crystal & space group & case & functional & remark & result & measured \\
\hline
trigonal TaWSe2Te2 & P3m1, no. 156 & +3% (0001) biaxial strain, out-of-plane dimension fixed & PBEsol & - & DOS within ~0.2 eV of EF 0.506 states/eV per atom & - \\
Ag2Y & Fd-3m & - & PET-OMat-S (machine-learned potential) & - & longitudinal wave speed cL in a polycrystal 3.392 km/s; S-wave velocity of the polycrystalline material 1.464 km/s; θD from the mean sound velocity 176.0 K & - \\
orthorhombic Ta2SiGe & Pmm2, no. 25 & - & r2SCAN & - & frequency of the lowest Γ-point optical mode (negative values denote imaginary frequencies) 126.7 cm^-1 & - \\
HgCaSTe & P4/mmm & at 1.5 GPa & PBE & doubtful & DOS within ~0.2 eV of EF 0.174 states/eV per atom & - \\
rhombohedral Ba2PCl & R-3m, no. 166 & under uniaxial strain of +1.5% in the [1-100] direction & LDA & without LO-TO splitting & top zone-centre optical mode 220 cm^-1 & - \\
cubic MnZn3 & Pm-3m, no. 221 & - & BLYP & not the ground state & frequency of the lowest Γ-point optical mode (negative values denote imaginary frequencies) 172.3 cm^-1 & - \\
8H-SiC & - & (10-10) in-plane biaxial strain of -1.5% & HSE06@PBE & - & calculated VBM–CBM gap 2.60 eV & unstrained SiC (8H, P63mc): band gap 2.86 eV (indirect, exciton gap) \\
monoclinic TiPtS2Se2 & C2/m, no. 12 & - & rVV10 & - & formation energy from the elements -0.74 eV atom⁻¹ & - \\